| Formula | Space group | Case | Theory | Remark | Formation energy E_f [eV] |
|---|---|---|---|---|---|
| TaRuPtPd | Pmmm, No. 47 | neutral V_Ta defect, vs. pure elements, 32 atoms/cell | HSE06 | doubtful: it includes the strain energy of another functional's geometry | 4.41 |